{"formula": "Ga₅As₂PS₃", "sg": "No. 25", "xc": "DFT-r2SCAN", "effective mass of holes in the a direction [m_0]": 0.17, "hole eff. mass (c direction) [m_0]": 1.5, "effective hole mass parallel to b [m_0]": 24}
{"formula": "Li₂Ba₂USe₅", "sg": "No. 12", "xc": "r²SCAN+rVV10", "effective hole mass parallel to b [m_0]": 0.61, "effective mass of holes in the a direction [m_0]": 4.9}